First-principles data

| Compound | Case | Functional | Remark | Result |
|---|---|---|---|---|
| In-Ga-Zn oxide (amorphous, 3:1:1 metal atomic ratio) | In atom (bonded to 5 O; to 6 O without the defect; 2.47 Å from the defect) at an O vacancy (charge +2; the missing O was bonded to 3 In and 1 Ga; nearest metals Ga at 2.1 Å, In at 2.5 Å, In at 2.5 Å, In at 2.7 Å and In at 3.3 Å) | HSE06 on r²SCAN geometries | such values missed their lab check, which had only other elements; a learned potential made the glass | C_Q(¹¹⁵In) -205 MHz |
| InGaZnO₄ (amorphous, quench rate = 270 K/ps) | In atom (bonded to 5 O at 2.02 to 2.24 Å), quenched structure 2, no defects | HSE06 on r²SCAN geometries | such values missed their lab check, which had only other elements; a learned potential made the glass | C_Q(¹¹⁵In) 143 MHz |
| amorphous oxide of In and Ga in the atomic ratio 1:2 | In atom (with a share of the trapped electrons; neighbours O at 2.02, 2.12 and 2.19 Å; nearest metal Ga at 2.54 Å; 2.08 Å from the defect) at an O vacancy (charge 0; the missing O was bonded to 1 In and 2 Ga; nearest metals Ga at 1.4 Å, Ga at 2.0 Å, In at 2.1 Å, Ga at 3.4 Å and Ga at 3.4 Å) | HSE06 on r²SCAN geometries | such values missed their lab check, which had only other elements; a learned potential made the glass | C_Q(¹¹⁵In) -502 MHz; EFG tensor asymmetry 0.16 |
| amorphous oxide of In and Ga in the atomic ratio 3:1 | In atom (bonded to 5 O; to 6 O without the defect; 2.40 Å from the defect) at an O vacancy (charge 0; the missing O was bonded to 3 In and 1 Ga; nearest metals Ga at 1.6 Å, In at 1.9 Å, In at 2.4 Å, In at 2.5 Å and In at 3.7 Å) | LAK on r²SCAN geometries | such values missed their lab check, which had only other elements; a learned potential made the glass | C_Q(¹¹⁵In) 151 MHz |
| In-Ga-Zn oxide (amorphous, 10:1:1 metal atomic ratio) | In atom (bonded to 5 O at 2.07 to 2.28 Å) (the lower in coupling of 2 such), quenched structure 1, no defects | r²SCAN with semicore states | such values missed their lab check, which had only other elements; a learned potential made the glass | C_Q(¹¹⁵In) 151 MHz |
| amorphous In-Zn oxide (In:Zn = 2:1) | In atom (bonded to 6 O at 2.08 to 2.56 Å), defect-free, quenched sample 1 | HSE06 on r²SCAN geometries | such values missed their lab check, which had only other elements; a learned potential made the glass; the sign means little, as η is near 1 | C_Q(¹¹⁵In) 221 MHz |
| In-Ga-Zn oxide (amorphous, 2:1:1 metal atomic ratio) | In atom (neighbours O at 2.14, 2.17, 2.22, 2.26 and 2.31 Å; H at 1.97 Å; nearest metal Zn at 3.02 Å; 1.97 Å from the defect) at an O vacancy holding one H (charge +1; as H on metal; the missing O was bonded to 2 In, 1 Ga and 1 Zn; nearest metals In at 2.1 Å, Zn at 2.2 Å, In at 2.2 Å, Ga at 2.5 Å and Zn at 3.0 Å) | DFT (r2SCAN) | such values missed their lab check, which had only other elements; a learned potential made the glass | C_Q(¹¹⁵In) 148 MHz; EFG tensor asymmetry 0.88 |
| amorphous oxide of In and Zn in the atomic ratio 1:1 | In atom (bonded to 5 O; to 6 O without the defect; 2.48 Å from the defect) at an O vacancy holding two H (charge +2; as one H on metal and a hydroxyl; the missing O was bonded to 2 In and 1 Zn; nearest metals Zn at 1.9 Å, In at 2.0 Å, In at 2.3 Å, In at 3.2 Å and In at 3.4 Å) | DFT (r2SCAN) | such values missed their lab check, which had only other elements; a learned potential made the glass | C_Q(¹¹⁵In) 258 MHz; EFG tensor asymmetry 0.49 |